Compound  Case  Functional  Remark  Result
gaseous SnH2(NH3)  name: amminedihydridotin  binary-encounter-Bethe (BEB) theory on G0W0 levels//ωB97X-D3(BJ)  this method missed its lab check  maximum total ionisation cross section by electron impact 9.52 Å²
gaseous SeO2F  name: fluorodioxoselenium  binary-encounter-Bethe (BEB) theory on G0W0 levels//ωB97X-D3(BJ)  this method missed its lab check  maximum total ionisation cross section by electron impact 7.25 Å²
gaseous Zn(NiPr2)  name: (diisopropylamido)zinc  binary-encounter-Bethe (BEB) theory on Hartree-Fock orbitals with an ωB97M-V threshold  this method missed its lab check  maximum total ionisation cross section by electron impact 21.3 Å²
gaseous Sn(iPr)(NMe2)2  name: bis(dimethylamido)(isopropyl)tin  binary-encounter-Bethe (BEB) theory on Hartree-Fock orbitals with an ωB97M-V threshold  this method missed its lab check  maximum total ionisation cross section by electron impact 27.7 Å²
gaseous TeMe  name: methyltellurium  binary-encounter-Bethe (BEB) theory on G0W0 levels//ωB97X-D3(BJ)  this method missed its lab check  maximum total ionisation cross section by electron impact 9.20 Å²
gaseous ZrCpCl  name: chloro(cyclopentadienyl)zirconium  binary-encounter-Bethe (BEB) theory on G0W0 levels//ωB97X-D3(BJ)  not checked against measurements  maximum total ionisation cross section by electron impact 21.3 Å²; position of the maximum in the electron ionisation cross-section 66 eV
gaseous ZrBr2  name: zirconium dibromide  binary-encounter-Bethe (BEB) theory on G0W0 levels//ωB97X-D3(BJ)  not checked against measurements  maximum total ionisation cross section by electron impact 14.3 Å²; position of the maximum in the electron ionisation cross-section 58 eV
gaseous TiF3(NMe2)  name: (dimethylamido)trifluorotitanium  binary-encounter-Bethe (BEB) theory on G0W0 levels//ωB97X-D3(BJ)  not checked against measurements  maximum total ionisation cross section by electron impact 14.6 Å²; position of the maximum in the electron ionisation cross-section 94 eV
gaseous BH(OH)2  name: dihydroxyborane  binary-encounter-Bethe (BEB) theory on G0W0 levels//ωB97X-D3(BJ)  this method missed its lab check  maximum total ionisation cross section by electron impact 5.89 Å²
gaseous As4  name: tetraarsenic  binary-encounter-Bethe (BEB) theory on G0W0 levels//ωB97X-D3(BJ)  this method missed its lab check  maximum total ionisation cross section by electron impact 17.9 Å²
gaseous InCl(OtBu)  name: (tert-butoxo)chloroindium  binary-encounter-Bethe (BEB) theory on Hartree-Fock orbitals with an ωB97M-V threshold  this method missed its lab check  maximum total ionisation cross section by electron impact 18.5 Å²
gaseous TeCl(SMe)  name: chloro(methanethiolato)tellurium  binary-encounter-Bethe (BEB) theory on Hartree-Fock orbitals with an ωB97M-V threshold  this method missed its lab check  maximum total ionisation cross section by electron impact 14.5 Å²
gaseous Fe(chd)(CO)3  name: tricarbonyl(1,3-cyclohexadiene)iron  binary-encounter-Bethe (BEB) theory on G0W0 levels//ωB97X-D3(BJ)  not checked against measurements  maximum total ionisation cross section by electron impact 28.1 Å²; position of the maximum in the electron ionisation cross-section 85 eV
gaseous Se(SiH3)2  name: bis(silyl)selenium  binary-encounter-Bethe (BEB) theory on Hartree-Fock orbitals with an ωB97M-V threshold  this method missed its lab check  maximum total ionisation cross section by electron impact 12.8 Å²
gaseous TeOF2  name: difluorooxotellurium  binary-encounter-Bethe (BEB) theory on G0W0 levels//ωB97X-D3(BJ)  this method missed its lab check  maximum total ionisation cross section by electron impact 7.79 Å²
gaseous [CuH]2  name: copper monohydride dimer  binary-encounter-Bethe (BEB) theory on G0W0 levels//ωB97X-D3(BJ)  not checked against measurements  maximum total ionisation cross section by electron impact 9.17 Å²; position of the maximum in the electron ionisation cross-section 118 eV